DFT results

Calculations on the gas-phase ion-pair formation e⁻ + GaBr3(SMe2) → GaBr3⁻ + Me2S⁺ + e⁻ with r²SCAN-D4//ωB97X-D3(BJ) (remark: not checked against measurements) yield a thermochemical threshold energy at 0 K of 7.40 eV.

Calculations on the gas-phase dissociative ionization e⁻ + Sb(NMe2)2 → Sb(NMe2) + NMe2⁺ + 2 e⁻ with CCSD(T)//ωB97X-D3(BJ) (remark: not checked against measurements; a ground state's spin is unsure; the ion is taken intact, though it has a lower isomer) yield a thermochemical threshold energy at 0 K of 11.05 eV.

Calculations on the RuF(CO) + F⁺ + 2e⁻ channel in the electron ionization of gas-phase RuF2(CO) with B2GP-PLYP-D3(BJ)//ωB97X-D3(BJ) (remark: not checked against measurements) yield a thermochemical threshold energy at 0 K of 21.50 eV.

With B2GP-PLYP-D3(BJ)//ωB97X-D3(BJ), we obtain for the gas-phase dissociative ionization e⁻ + n-C6H14 → CH3CH2CH2CH2CH2 + CH3⁺ + 2 e⁻ (parent molecule: hexane) (remark: this method's mean absolute error is over its lab check's limit) a thermochemical threshold energy at 0 K of 13.46 eV.

Calculations on the gas-phase dissociative ionization e⁻ + CuCl(PH3) → Cu(PH3)⁺ + Cl + 2 e⁻ with r²SCAN-D4//ωB97X-D3(BJ) (remark: not checked against measurements) yield a thermochemical threshold energy at 0 K of 11.15 eV.

Calculations on dissociative ionization of gas-phase ZnCl$_{2}$(AsH$_{3}$) by electron impact to give ZnCl(AsH$_{3}$)⁺ + Cl + 2e⁻ with ωB97M-V//ωB97X-D3(BJ) (remark: not checked against measurements) yield a thermochemical threshold energy at 0 K of 10.76 eV.

With r²SCAN-D4//ωB97X-D3(BJ), we obtain for the gas-phase dissociative electron attachment e⁻ + Ge(allyl)Cl3 → Ge(allyl)Cl2⁻ + Cl (remark: not checked against measurements) a thermochemical threshold energy at 0 K of 0.93 eV.

Calculations on the gas-phase ion-pair formation e⁻ + ZrClI → ZrCl⁺ + I⁻ + e⁻ with CCSD(T)//ωB97X-D3(BJ) (remark: not checked against measurements) yield a thermochemical threshold energy at 0 K of 7.51 eV.